Q: What does r2SCAN give for InHf6Sb(2 0 1) surface [Pm-3]?
A: The surface energy is 1.69 J/m².